First-principles data

Compound  System  Functional  Remark  Result
amorphous SiO2 with 4.1 F per nm²  ligand transfer F* + NbCl5 → Cl* + NbFCl4, which hands Cl to a top Si atom (originally bonded to 3 O and 1 F), 1.45 nm² cell  HSE06-D3(BJ)//r2SCAN+rVV10  r2SCAN+rVV10 missed its lab check on barriers; one patch of a glass that a learned potential made; the surface is metastable, as it has a lower form  forward activation barrier starting from the adsorbed reactant 1.35 eV; apparent activation barrier relative to the separated reactants 0.58 eV; E$_{a}$,rev (from the adsorbed products) 0.76 eV; overall energy barrier, desorption included (largest energy rise from any state to any later state) 1.35 eV
otherwise clean Ge(001)-2×1  reaction SbH2* → SbH* + H* (decomposition of an adsorbed fragment; the group's H moves to a surface Ge atom that is bonded to its site, and its Sb atom bonds to a surface Ge atom that is bonded to its site) at neighbouring atoms of two dimers in one row (Ge-SbH2 and Ge-H), 2.56 nm² cell  r2SCAN+rVV10  this method missed its lab check on barriers; a state with two lone dangling bonds may have a lower, spin-polarized form  activation energy 0.15 eV; reverse barrier 0.50 eV